Calculated properties

According to r2SCAN, Li2ZnCl4 in Pnma has an effective hole mass parallel to a of 2.3 m₀, a hole mass along the b-axis of 3.0 m₀ and a hole mass parallel to the c-axis of 4.7 m₀. According to r2SCAN+rVV10, C7H9N3O in P21/c has an effective hole mass parallel to a of 3.0 m₀ and a hole mass along the b-axis of 3.5 m₀. According to r2SCAN, Ca3Cu2Si4O14 in C2/c has a hole effective mass at 11° from [10−1] of 15 m₀, a hole mass along the b-axis of 21 m₀ and a hole effective mass at 22° from [101] of 28 m₀. At the r2SCAN+rVV10 level, Rb2BeSe2 in Ibam shows a hole mass parallel to the c-axis of 0.89 m₀, a hole mass along the b-axis of 2.0 m₀ and an effective hole mass parallel to a of 4.3 m₀. At the r2SCAN level, ordered K0.5Na1.5AuP in Pm shows a hole mass along the b-axis of 0.67 m₀, a hole effective mass at 10° from the c axis of 0.98 m₀ and a mh at 10° to the (100) plane normal of 2.0 m₀. According to r2SCAN+rVV10, LaAgBr4 in C2/m has a hole mass along the b-axis of 0.64 m₀, a hole effective mass mh* at 8° from [100] of 2.2 m₀ and an effective mass of holes at 8° to the ab-plane normal of 8.5 m₀. According to r2SCAN, CsNiH3 in P63/mmc has a basal-plane hole effective mass of 4.0 m₀ and a hole mass parallel to the c-axis of 0.72 m₀. At the r2SCAN+U level, TlInUCl6 in P-31c shows a basal-plane hole effective mass of 1.2 m₀ and a hole mass parallel to the c-axis of 3.1 m₀. At the r2SCAN+U level, Y2CoAlO6 in P21/c shows a mh at 5° to the (100) plane normal of 3.2 m₀, a hole mass along the b-axis of 3.6 m₀ and a hole effective mass at 5° from the c axis of 4.5 m₀. At the r2SCAN+rVV10 level, C7H5ON in P-1 shows a hole effective mass at 10° from the b axis of 10 m₀ and a mh at 14° to the (100) plane normal of 18 m₀. According to r2SCAN, LiCa2AtO6 in R-3 has a basal-plane hole effective mass of 3.2 m₀ and a hole mass parallel to the c-axis of 4.3 m₀. In experiments on Se (trigonal, P3121), the hole mass is 1.4 m_e (density-of-states). According to r2SCAN+rVV10, elemental selenium (Se) in C2221 has a hole mass parallel to the c-axis of 0.89 m₀, an effective hole mass parallel to a of 0.94 m₀ and a hole mass along the b-axis of 1.2 m₀. According to r2SCAN+rVV10, C11H15BF2 in P-1 has a hole effective mass mh* at 21° from [100] of 0.84 m₀ and a hole effective mass at 3° from [1−11] of 1.6 m₀. At the r2SCAN+rVV10 level, Ag2PtI6 in P-31m shows a basal-plane hole effective mass of 2.2 m₀ and a hole mass parallel to the c-axis of 1.8 m₀. At the r2SCAN+rVV10 level, Bi3AsS6 in Cmc21 shows a hole mass along the b-axis of 0.82 m₀, a hole mass parallel to the c-axis of 1.8 m₀ and an effective hole mass parallel to a of 3.2 m₀. At the r2SCAN level, LiInSiF6 in P312 shows a basal-plane hole effective mass of 1.9 m₀ and a hole mass parallel to the c-axis of 1.2 m₀.